crystal, case, method, remark, defect-induced initial-state Al 2p core-level shift for one atom 3.5 Å from the defect center [eV], defect-induced initial-state Al 2p core-level shift for one atom 3.7 Å from the defect center [eV], defect-induced Ga 2p BE shift without final-state effects (mean of 2 atoms 3.8 Å from the defect center) [eV], defect-induced initial-state N 1s core-level shift for one atom 3.8 Å from the defect center [eV], defect-induced initial-state Al 2p core-level shift for one atom 4.1 Å from the defect center [eV]
Al2O3-on-Al0.25Ga0.75N heterostructure with (0001) substrate orientation, "Ga dangling bond (backed by three N) with added F (charge 0; 0.2 Å into the Al0.25Ga0.75N from the interface at the Ga face (0001) of Al0.25Ga0.75N; nearest its centre are F at 0.9 Å, Ga at 0.9 Å and N at 2.2 Å) in a stack", PBEsol on HSE06 geometries, atoms' shifts narrowly missed their lab check; one small model of the interface; the glass has partly ordered, 0.11, 0.06, 0.17, 0.17, -0.18